DFT-r2SCAN predicts that Ba2CaTaSe6 [C2/m] has an average distance from the Se site to its first coordination shell of 2.563 angstrom.
DFT-r2SCAN predicts that AgSeO3 [P21/m] has an average distance from the Se site to its first coordination shell of 1.814 angstrom.
DFT-r2SCAN predicts that BeZnCd4Se6 [Cm] has an average distance from the Se site to its first coordination shell of 2.518 angstrom.
DFT-r2SCAN predicts that AcInSe2 [P21/m] has an average distance from the Se site to its first coordination shell of 3.125 angstrom.
DFT-PBEsol gives Sc2GeSe4 [C2/m] an average distance from the Se site to its first coordination shell of 2.729 angstrom.
DFT-r2SCAN predicts that LiSe8 [C2] has an average distance from the Se site to its first coordination shell of 2.279 angstrom.
DFT-r2SCAN gives ZnC4H4Se4 [C2] an average distance from the Se site to its first coordination shell of 1.829 angstrom.
DFT-r2SCAN predicts that BeCdHgSe3 [Cm] has an average distance from the Se site to its first coordination shell of 2.403 angstrom.
DFT-r2SCAN gives Pb2GeSiSe8 [C2/m] an average distance from the Se site to its first coordination shell of 2.735 angstrom.
r2SCAN+D3(BJ) gives CSe2 [C2/c] an average distance from the Se site to its first coordination shell of 1.692 angstrom.
DFT-r2SCAN predicts that SrGa4Se7 [C2/c] has an average distance from the Se site to its first coordination shell of 2.414 angstrom.
DFT-HSE06 gives BaSrHf3Se8 [Cm] an average distance from the Se site to its first coordination shell of 2.709 angstrom.
DFT-r2SCAN predicts that MgSeF [C2/m] has an average distance from the Se site to its first coordination shell of 2.411 angstrom.